DFT results

When a (010)-oriented AsGa2In2P3 surface in Cm (10.1 Å thick film) is calculated with SCAN+rVV10, the CBM depth below vacuum is 3.85 eV.

When Al2GaN2P in P3m1 is calculated with DFT (PBEsol), the N(E) within ~0.4 eV of E_F is 0.105 states/eV per atom.

When Zn substituting for Li in LiSb3O8 in P21/c (1 in 4) is calculated with r2SCAN meta-GGA, the substitution energy E_sub is 1.72 eV.

When Ti incorporated on the Hf sublattice (Ti_Hf) in HfS3 (hafnium trisulphide) in P21/m (substituted fraction x = 1/8) is calculated with r²SCAN+D3(BJ), the length of lattice vector a is 5.085 Å, the unit-cell parameter b is 3.571 Å, the lattice parameter c is 8.956 Å, the mean dopant–neighbour distance over the 8 closest atoms is 2.540 Å and the relative change in mean atomic volume is -1.063 %.

When Au substituting for Ni in Ta3Ni in Pm-3n (1 in 8) is calculated with HSE06 hybrid DFT, the N(E) within ~0.4 eV of E_F is 0.823 states/eV per atom.

We ran r2SCAN meta-GGA on a (001)-oriented N3WY surface in C2/c (8.7 Å thick film) and found that its mean distance to the closest neighbouring atom is 1.926 Å, its film thickness t from the outermost nuclear positions is 7.790 Å and its closest atom–atom distance is 1.783 Å.

When Cr incorporated on the vanadium sublattice (Cr_V) (site 2 of 4) in CaO10V4 in Pm (substituted fraction x = 1/8) is calculated with DFT (PBEsol) (remark: doubtful: the cell isn't fully relaxed), the N(E) within ~0.4 eV of E_F is 0.267 states/eV per atom, the spin polarisation in the vicinity of the Fermi level is -19.77 %, the total spin moment per cell is 0.148 μ_B and the largest local magnetic moment (spin contribution) is 0.537 μ_B.

When a (100)-oriented Cl2H3Rb5 surface in C2/m (12.5 Å thick film) is calculated with HSE06 hybrid DFT, the CBM depth below vacuum is 1.05 eV.

In the lab, Al (Fm-3m) shows a = 4.05 Å and a density of 2.7 g/cm³ (fcc). We ran r2SCAN meta-GGA on Al (aluminium) and found that its length of lattice vector a is 3.989 Å, its density ρ is 2.823 g/cm³, its mean distance to the closest neighbouring atom is 2.821 Å and its closest atom–atom distance is 2.821 Å.

When Ag7AuCu2Mn in Cm is calculated with HISS, the magnetic moment per atom is 0.42 μ_B/atom.

When the (11-20) surface of PtPdNi2 in R-3m (4.0 Å film) is calculated with HSE06 hybrid DFT, the theoretical electronic band gap is 0.00 eV.

When Pb incorporated on the Si sublattice (Pb_Si) in Mn5Si3-type Si3Zr5 (8.33% Pb-doped) is calculated with r2SCAN meta-GGA, the N(E) within ~0.4 eV of E_F is 0.499 states/eV per atom.

When a neutral Zr-on-Al antisite defect (Zr_Al) (14-fold site) in Al8Fe4Zr in C2/m (periodic cell with 26 atoms) is calculated with HISS, the N(E) within ~0.4 eV of E_F is 0.286 states/eV per atom, the spin polarisation in the vicinity of the Fermi level is -20.00 %, the total spin moment per cell is 16.96 μ_B and the largest local magnetic moment (spin contribution) is 2.664 μ_B.

When GaIr2MoRh4 in P4/mmm is calculated with HSE06 hybrid DFT, the C33 is 494.0 GPa, the C44 is 218.5 GPa, the maximum phonon frequency at Γ (simulation cell) is 268.1 cm⁻¹, the energy relative to the composition-weighted average of MoRh6Ga and MoIr6Ga in their P4/mmm forms is 4.055 meV per atom, the isotropic Poisson ratio (VRH) is 0.269 and the longitudinal wave speed c_L in a polycrystal is 5.987 km s⁻¹.

We ran r2SCAN meta-GGA on a neutral Al-on-Ti antisite defect (Al_Ti) in Al5Ni2TaTi2 in P4/mbm (periodic cell with 40 atoms) and found that its mean radial shift ⟨Δr⟩ of the defect's first neighbours (negative if inward) is -0.013 Å and its maximum atomic displacement in the host lattice is 0.179 Å.

We ran HISS on Co5Ge4HfPd in Amm2 and found that its N(E) within ~0.4 eV of E_F is 0.311 states/eV per atom and its energy relative to the composition-weighted average of Co6HfGe4 and Pd6HfGe4 in their P-6m2 forms is 55.00 meV per atom.

When the (100) surface of Ir2Zn2B in P4/mbm (5.7 Å film) is calculated with r²SCAN+SOC, the N(E) within ~0.2 eV of E_F is 0.469 states/eV per atom.

When the (100) surface of Mn2FeCo in I-4m2 (3.5 Å film) is calculated with DFT (PBEsol), the specific surface energy is 3.12 J/m2.

We ran DFT (PBEsol) on MnNi3SeTe3 in R3m (remark: doubtful: the cells may be in different spin or electronic states, so their differences needn't come from the stated change) and found that its energy relative to the composition-weighted average of MnNi3Se4 and MnNi3Te4 in their P-43m forms is -8.953 meV per atom.

We ran r2SCAN meta-GGA on a neutral Co-on-Os antisite in Sr2CoOsO6 in I4/m (40-atom cell) and found that its mean radial shift ⟨Δr⟩ of the defect's first neighbours (negative if inward) is 0.021 Å and its maximum atomic displacement in the host lattice is 0.181 Å.

When a (11-20)-oriented Ru4Ti3Zn surface in R-3m (10.7 Å thick film) is calculated with r2SCAN meta-GGA, the N(E) within ~0.2 eV of E_F is 0.610 states/eV per atom.

We ran BEEF-vdW on Pb incorporated on the Mo sublattice (Pb_Mo) (next to 9 Mo, 2 Ta and 3 Ti) in Mo8TaTi3 in Immm (substituted fraction x = 1/24) and found that its N(E) within ~0.4 eV of E_F is 0.773 states/eV per atom.

When a neutral Mn vacancy in Mg2MnNi3 in P63/mmc (36-atom cell) is calculated with DFT-LDA, the N(E) within ~0.4 eV of E_F is 0.774 states/eV per atom, the spin polarisation in the vicinity of the Fermi level is 1.98 %, the total spin moment per cell is 19.18 μ_B and the largest local magnetic moment (spin contribution) is 3.384 μ_B.

When In incorporated on the Ga sublattice (In_Ga) (8-fold site) in Ga2LaSr in P-1 (substituted fraction x = 1/16) is calculated with HSE06 hybrid DFT, the N(E) within ~0.4 eV of E_F is 0.524 states/eV per atom.

We ran PET-OMat-S (machine-learned potential) on K2S4SrZn2 in C2/m and found that its lowest Γ-point phonon frequency excluding acoustic modes (imaginary reported as negative) is 55.95 cm⁻¹.

We ran DFT (PBEsol) on a (100)-oriented Pt2Sn surface in I4/mmm (7.8 Å thick film) and found that its electron work function is 4.82 eV.

When a (100)-oriented GeSi3 surface in P-4m2 (9.7 Å thick hydrogen-passivated film) is calculated with HSE06 hybrid DFT, the CBM depth below vacuum is 3.35 eV.

When Y8CoAu2 in C2/m is calculated with DFT (PBEsol), the R at 589 nm is 53.67 %, the refractive index at a wavelength of 589 nm is 2.734, the optical constant k at λ = 589 nm is 3.108, the refractive index at a wavelength of 193 nm is 1.192 and the optical constant k at λ = 193 nm is 1.733.

When C3Hf2Nb in P-3m1 is calculated with BEEF-vdW, the N(E) within ~0.4 eV of E_F is 0.255 states/eV per atom.

We ran r2SCAN meta-GGA on a neutral Ta self-interstitial (Ta_i) in C3Ta2TiV in R3m (supercell size: 28 atoms, reference: pure elements) and found that its ΔE_f is 5.33 eV.

When Cu2Ni2Ru in R-3m is calculated with DFT-LDA, the N(E) within ~0.2 eV of E_F is 0.871 states/eV per atom.

When a (110)-oriented Ga2YZn4 surface in Cmmm (11.6 Å thick film) is calculated with DFT (PBEsol), the electron work function is 4.46 eV.